DFT results

PBEsol on r²SCAN geometries gives Ni_i in hexagonal pentatitanium trisilicide (space group P63/mcm, No. 193) (remark: not checked against measurements; a lower electronic state may exist) an E_sol(Ni) vs. bulk Ni of 0.35 eV.

r²SCAN+rVV10 gives the reaction RuCl2(CO)2* + CO(g) → RuCl2(CO)3* at the added Ru atom (originally bonded to 3 Ru) on Ru(0001) with an adatom (lateral cell area of 1.57 nm²) (remark: not checked against measurements; a ligand lies nearer to the terrace than to the adatom; a state may be metastable; its electronic state is in doubt) a ligand uptake energy (negative = exothermic) of -1.44 eV.

LAK on r²SCAN geometries predicts that an O atom (bonded to 1 Ga and 3 Zn; 3.57 Å from the defect) at an O vacancy holding one H (charge -1; as H on metal; the missing O was bonded to 1 In and 3 Zn; nearest metals Zn at 1.6 Å, Zn at 1.8 Å, In at 2.0 Å, Zn at 2.2 Å and Zn at 3.1 Å) in amorphous phase of In-Ga-Zn-O with 5:1:6 cation stoichiometry (remark: such values missed their lab check; a learned potential made the glass; it may ionize in a larger cell; metals trap two of the electrons, and in HSE06 such forms are almost never as stable as charge +1) has a nuclear quadrupole coupling constant C_Q of ¹⁷O of -3.79 MHz.

r²SCAN + T-matrix and Boltzmann transport gives Cl_As in gallium monoarsenide (defects of charge +2 at 1 × 10²⁰ cm⁻³, no scattering by free electrons or holes) (remark: this method missed its lab check on dopants that give free carriers; the defect's scattering is probably a little low; rough, as a distortion around the defect is nearly unstable) a κph at T = 200 K of 25.7 W m-1 K-1, a κph at T = 400 K of 15.7 W m-1 K-1 and a κph at T = 600 K of 11.4 W m-1 K-1.

ωB97M-V/SMD//B3LYP-D4 gives the aqueous cleavage of the Si-O bond of Si(OH)3-OAl(OH)3⁻ (a cluster model of a silicate of Al) by H3PO4 (microsolvated by 3 extra waters, 1 mol/L etchant, associative route) (remark: this method missed its lab check; the metal has fewer neighbors than in many solids, so may react far more easily than its film; the metal may hold too few waters; forms with a further bridge, which can be much lower, were left out) a ΔG‡(25 °C, largest rise from reactants or any earlier minimum) of 71.6 kJ mol⁻¹ and a log10 of the per-bond transition state theory rate in s⁻¹ at 25 °C in 1 M etchant of 0.2.

rev-vdW-DF2 gives an ordered monolayer of the thiol C6HF5S (R-SH → RS* + ½ H2, R = pentafluorophenyl) on clean Cu(111) single-crystal surface (remark: not checked against measurements; without the metal adatoms that real thiolates bind; a small difference, which magnifies errors) a differential reaction energy per molecule from 2.60 to 3.04 molecules/nm² (negative = favorable) of -1.9 eV and a differential reaction energy per molecule from 3.04 to 3.64 molecules/nm² (negative = favorable) of -0.6 eV.

transition-state theory on ωB97M-V//r²SCAN+rVV10 predicts that the reaction N-H* + Hf(MeCp)2Me(OMe) → N-Hf(MeCp)2Me* + MeOH (Hf(MeCp)2Me(OMe) = methoxo(methyl)bis(methylcyclopentadienyl)hafnium) at a full inhibitor layer of acetylacetone (enol) (bound by Hacac + NH2* → C5H7O2* + NH3; 3.4 per nm²), less one molecule per cell, on a-Si3N4 slab terminated by NH2 (4.3 nm⁻²) and NH (4.3 nm⁻²) (1.16 nm² supercell, gas pressure 10 Pa) (remark: not checked against measurements; a higher saddle may lie on the way; a spectator ligand has slipped on or left its metal; its edge-sharing tetrahedra may be unusually reactive; one patch of a glass that a learned potential made; the slab has a lower form; with estimated vibrations) has a log10 of the net rate per site in s⁻¹ at 150 °C, ignoring competing reactions of -32.2, a log10 of the net rate per site in s⁻¹ at 250 °C, ignoring competing reactions of -27.0 and a log10 of the net rate per site in s⁻¹ at 350 °C, ignoring competing reactions of -23.5.

r²SCAN+rVV10 predicts that the reaction Ru(tmm)(CO)3 → C7H5O3Ru* + H* (by C-H scission; Ru(tmm)(CO)3 = tricarbonyl(trimethylenemethane)ruthenium) at a full inhibitor layer of butanal (bound by butanal → C4H7O* + ½ H2; 5.9 per nm²) on clean (110) facet of Mo (lateral cell area: 1.54 nm²) (remark: an unconfirmed saddle; the inhibitors move aside, over an unknown barrier) has a C–H distance of the forming or breaking bond in the activated complex of 1.51 angstrom, a H–Mo distance of the forming or breaking bond in the activated complex of 1.86 angstrom and a C–Mo distance of the forming or breaking bond in the activated complex of 2.14 angstrom.